Calculated properties

Task: estimate the SevenNet-l3i5 (machine-learned potential) result for Sc2Ti2O7 [Fd-3m].
Answer: formation enthalpy -3.2 eV per atom

Q: What does SevenNet-l3i5+D3(BJ) (machine-learned potential) give for C5H8Se3 [C2/c]?
A: The formation enthalpy is 0.0 eV per atom.

Task: estimate the PET-OMat-S (machine-learned potential) result for ZrTiSi [I4/mmm].
Answer: formation enthalpy -0.8 eV per atom

Task: estimate the HSE06 hybrid DFT result for KHf2Cl6 [P-31m].
Answer: formation enthalpy -1.6 eV per atom

Q: What does r²SCAN+rVV10 give for Ni2MoTe6 [C2/m] (remark: not the ground state; doubtful: the cells may differ in a second way, such as a distortion that only some of them made, so their differences needn't come from the stated change)?
A: The formation enthalpy is -0.2 eV per atom.

Task: estimate the r2SCAN meta-GGA result for Cu3SbTe4 [C2/m].
Answer: formation enthalpy 0.0 eV per atom

Q: What does DFT (PBEsol) give for Hf2Ta2C3 [C2/m]?
A: The formation enthalpy is -0.9 eV per atom.

Task: estimate the PET-OMat-S (machine-learned potential) result for Ir7Sn [Fm-3m].
Answer: formation enthalpy 0.0 eV per atom

Task: estimate the DFT-LDA result for HfTiNi [Pnma].
Answer: formation enthalpy -0.4 eV per atom

Task: estimate the HSE06 hybrid DFT result for copper molybdate [C2/c] (remark: doubtful: it includes the strain energy of another functional's geometry).
Answer: formation enthalpy -1.4 eV per atom
As measured, CuMoO4 (P-1) has a formation enthalpy of -1.638 eV/atom.

Task: estimate the HSE06 hybrid DFT result for HgMg2S3 [P3m1].
Answer: formation enthalpy -1.1 eV per atom

Task: estimate the RPA@r²SCAN result for La2AlGaO6 [R-3].
Answer: formation enthalpy -3.3 eV per atom